{"compound": "MgCrSe2", "space_group": "P4/mmm", "method": "DFT-r2SCAN", "states at the Fermi level per eV per atom of its element (Cr 3d)": 0.50, "states at the Fermi level per eV per atom of its element (Se 4p)": 0.10}
{"compound": "r-BS", "space_group": "R3̄m", "method": "r2SCAN + spin-orbit coupling", "valence spin splitting [meV]": 0.00, "valence spin splitting coefficient α [eV Å]": 0.00, "conduction spin splitting [meV]": 0.00, "conduction spin splitting coefficient α [eV Å]": 0.00}
{"compound": "TlZn2NpBr8", "space_group": "R-3", "method": "r2SCAN+rVV10", "volume [Å³ per atom]": 31}
{"compound": "GeIrNi₂", "space_group": "P4/mmm", "method": "DFT-r2SCAN", "volume [Å³ per atom]": 12}
{"compound": "As₂Au₂La", "space_group": "I4/mmm", "method": "DFT-r2SCAN", "nearest neighbours (As–As) [Å]": 2.68, "nearest neighbours (Au–As) [Å]": 2.72, "nearest neighbours (La–As) [Å]": 3.25}
{"compound": "As₃CsSi₃", "space_group": "Pbam", "method": "r2SCAN+rVV10", "volume [Å³ per atom]": 27}
{"compound": "BaCa₁₄La", "space_group": "P4/mmm", "method": "DFT-r2SCAN", "energy of formation [eV per atom]": 0.0}
{"compound": "CrFe", "space_group": "Cmme", "method": "DFT-r2SCAN", "resistivity times mean free path along worst axis [×10⁻¹⁶ Ω m²]": 51.7}